strontium zirconium fluoride Sr2ZrF8 in I-42m, tetragonal by DFT (r2SCAN) → theoretical density 4.05 g cm⁻³
strontium aluminum germanide Sr14Al8Ge3 in R-3, rhombohedral by DFT (r2SCAN) → bulk modulus K 31 GPa
Rb2Zn3PtF12 in R-3m by DFT (r2SCAN) → calculated Eg (direct) 2.33 eV, calculated SOC-corrected band gap 2.34 eV
lithium dysprosium yttrium sulfide Li4DyY3S8 in R-3m, rhombohedral by DFT (r2SCAN) → EFG Vzz (Y) 1.02 ×10²¹ V/m², asymmetry parameter η of the Y EFG tensor 0.02
rubidium manganese arsenide RbMnAs in P4/nmm, tetragonal by r2SCAN+rVV10 → elastic stiffness constant C11 74.3 GPa, elastic stiffness constant C12 5.1 GPa, elastic stiffness constant C13 16.5 GPa, elastic stiffness constant C33 36.2 GPa, elastic stiffness constant C44 11.7 GPa, elastic stiffness constant C66 31.0 GPa
SrY4In5 intermetallic in P4/mmm, tetragonal by DFT (r2SCAN) → ε2^inter(3 eV) 10, ε2^inter(5 eV) 5.0
BiO4Te in C2, monoclinic by r2SCAN shifted to the HSE06 gap → refractive index extrapolated to infinite wavelength 2.25, electronic part of the relative permittivity (εel) 5.05, real part of the complex refractive index at 589 nm 2.33, long-wavelength refractive-index anisotropy 0.099, refractive-index anisotropy at 589 nm 0.120, νd 21
Ca2MgSn intermetallic in Fm-3m, cubic by DFT (r2SCAN) → ħω_p 3.00 eV, RMS Fermi velocity 4.88 ×10⁵ m/s, ρλ 30.7 ×10⁻¹⁶ Ω m²
scandium zirconium telluride Sc2ZrTe4 in C2/m, monoclinic by r2SCAN+rVV10 → EFG Vzz (Sc) -2.27 ×10²¹ V/m², asymmetry parameter η of the Sc EFG tensor 0.01, abs(CQ) for Sc 12.1 MHz, highest Sc NQR frequency 2.59 MHz, EFG Vzz (Zr) -8.47 ×10²¹ V/m², asymmetry parameter η of the Zr EFG tensor 0.67
Pd2Cu13 intermetallic in P-1, triclinic by DFT (r2SCAN) → ħω_p 7.05 eV, RMS Fermi velocity 8.55 ×10⁵ m/s, ρλ 8.76 ×10⁻¹⁶ Ω m², ħω_p,min 6.89 eV, highest plasma frequency ωp in any direction 7.26 eV, ρλ product along the best axis 8.44 ×10⁻¹⁶ Ω m²
TiNbFe4 intermetallic in P-3m1, trigonal by DFT (r2SCAN) → bulk modulus K 154 GPa
Zr6AlSn in P4/mmm by DFT (r2SCAN) → Zr-4d N(EF) per eV per Zr atom 0.85, Al-3p N(EF) per eV per Al atom 0.31, Sn-5s N(EF) per eV per Sn atom 0.010, Sn-5p N(EF) per eV per Sn atom 0.37